First-principles data

| formula | symmetry | case | method | result | experiment |
|---|---|---|---|---|---|
| K3LaF6 | No. 14 | - | HSE06 | calculated E_g^dir 8.36 eV; calculated SOC-corrected band gap 8.31 eV | - |
| InGaSb2 | I-42d | - | HSE06 | calculated E_g^dir 0.57 eV; calculated SOC-corrected band gap 0.33 eV | Ga0.5In0.5Sb (alloy, F-43m): band gap 0.34 eV |
| La4MgFe2O12 | No. 148 | - | r²SCAN+U | calculated E_g^dir 1.45 eV | - |
| MgScReN4 | No. 91 | - | HSE06 | calculated E_g^dir 2.71 eV; calculated SOC-corrected band gap 2.70 eV | - |
| LaBO3 | No. 15 | - | HSEsol | calculated E_g^dir 6.71 eV; density 5.35 g/cc; energy relative to the most stable decomposition products -54 meV per atom | LaBO3 (high-temperature monoclinic, P21/m): density 5.12 g/cm³ (X-ray density) |
| Cu3PSeS3 | No. 31 | - | HSE06 | calculated E_g^dir 1.99 eV | - |
| RbTh2P3 | No. 194 | - | HSEsol | calculated E_g^dir 1.39 eV; calculated SOC-corrected band gap 1.24 eV; density 6.10 g/cc; energy relative to the most stable decomposition products 118 meV per atom | - |
| Ba5MgSc2Mo2O15 | No. 166 | - | HSE06 | calculated E_g^dir 3.43 eV; density 6.02 g/cc; energy relative to the most stable decomposition products 2 meV per atom | - |
| Al2WO6 | No. 162 | - | HSE06 | calculated E_g^dir 4.27 eV; calculated SOC-corrected band gap 3.71 eV | - |
| Cs2LiAlAs2 | Ibam | - | HSE06 | calculated E_g^dir 2.26 eV | - |
| SrNb2O4 | Pbcm | no spin | r2SCAN | calculated E_g^dir 1.74 eV | - |
| ZnInGaP4H4 | I-4 | - | HSE06 | calculated E_g^dir 2.80 eV; density 3.21 g/cc; energy relative to the most stable decomposition products 30 meV per atom | - |
| Mg5Ga6O14 | Cmc21 | - | HSE06 | calculated E_g^dir 4.46 eV | - |
| Mg2ZnWN4 | No. 31 | - | HSE06 | calculated E_g^dir 4.46 eV | - |
| BeBr2 | No. 72 | - | HSE06+D3 | calculated E_g^dir 6.66 eV; density 3.62 g/cc; energy relative to the most stable decomposition products -1089 meV per atom | density 3.465 g/cm³ (orthorhombic, 298 K) |
| LiMgCdAlTe4 | No. 82 | - | HSE06+D3 | calculated E_g^dir 2.73 eV; calculated SOC-corrected band gap 2.43 eV; density 4.70 g/cc; energy relative to the most stable decomposition products 20 meV per atom | - |